CeMo2CSi2 (space group P4/mmm), silicon-site gallium, substituted fraction x = 1/8 by r2SCAN+D3(BJ)-ATM => substitution energy 0.37 eV
InGa4N5 (space group Cm) by r2SCAN+D3(BJ) => computed largest spacing between adjacent energy levels near the Fermi level 1.459 eV, computed E_LUMO − E_HOMO 1.459 eV; vs measured: In0.20Ga0.80N (alloy, P63mc): band gap = 2.4 eV (film, 298 K, n-type, corrected for Fermi energy using interpolated electron mass, resonant Raman scattering)
BiSb3O2S4 (space group Cm) by r2SCAN => average electron effective mass 0.38 m_0
HfCo6Zn5, (010) surface slab, roughly 12 Å in thickness, a {110} face of the cubic parent, outermost zinc substituted with indium by HISS (remark: doubtful) => electron work function 4.15 eV
SrCuIn3 (space group I4mm) by MACE-MPA-0 (machine-learned potential) => Hill-averaged shear modulus GH 19.84 GPa, Hill Young's modulus EH 51.71 GPa, elastic modulus C11 64.63 GPa, elastic modulus C12 24.58 GPa, elastic modulus C13 38.37 GPa, elastic modulus C33 65.32 GPa
RhPtO2 (space group R-3m) by PBEsol => average volume per atom 11.7 Å³/atom
(001)-oriented Rb2SbF5 surface (space group Cmcm), 16.9 Å slab by r2SCAN+D4 => VBM depth below vacuum 6.39 eV
Sr3Pt7Au2 (space group C2/m), neutral missing platinum atom (6-fold site), periodic cell with 36 atoms by r2SCAN => density of electronic states g(E) within roughly 0.4 eV on either side of the Fermi level 0.445 states/eV per atom
Y2PtSi, (001) surface slab, roughly 7 angstroms thick, using the ordered phase's crystallographic axes, outermost yttrium atoms replaced by lutetium by HSE06 => computed electronic band gap 0.00 eV
(110)-oriented HfNi2Ga surface (space group Fm-3m), 6.4 Å slab by r2SCAN => electron work function 4.03 eV
(100)-oriented Cs2UO4 surface (space group I4/mmm), 6.5 Å slab by HSE06 => specific surface energy 0.45 J/m²
ordered CdS0.6Se0.4 (space group C2), neutral missing sulfur atom (site 2 of 2), pure-element reservoirs, 30-atom supercell by HSE06 => formation energy 3.03 eV
Ba2Au5Ge3 (space group P-4m2), neutral missing gold atom (site 2 of 4), pure-element reservoirs, 30-atom supercell by PET-MAD-S 1.6 (machine-learned potential) => formation energy 0.54 eV
La2BiO2 (space group I4/mmm), B substituting for O, 25% B by r2SCAN => density of electronic states g(E) within roughly 0.4 eV on either side of the Fermi level 0.304 states/eV per atom
CsK2InCl6 (space group R3), potassium-site barium (site 2 of 2), substituted fraction x = 1/6 by HSE06 => computed largest spacing between adjacent energy levels near the Fermi level 2.920 eV, computed E_LUMO − E_HOMO 1.258 eV, total magnetization of the cell 1 Bohr magnetons, largest atomic spin magnetic moment 0.372 Bohr magnetons
Ti5Hf2C2N5 (space group P-1), neutral missing nitrogen atom (next to 3 Hf and 3 Ti), pure-element reservoirs, 28-atom supercell by r2SCAN-L (remark: doubtful: it includes the strain energy of another functional's geometry) => formation energy 3.33 eV